We ran r2SCAN+rVV10 on a free-standing (110) film of 5 cation layers cut from rock salt (Fm-3m) MgO (bare) (remark: not checked against measurements) and found that its spacing between cation layers 1 and 2 (counted from the surface, mean of both faces) is 1.298 Å and its spacing between cation layers 2 and 3 (counted from the surface, mean of both faces) is 1.541 Å.